{"compound": "monoclinic chromium palladium phosphide (Cr3PdP4)", "space_group": "Pm", "method": "r²SCAN", "bulk modulus B_0 [GPa]": 98}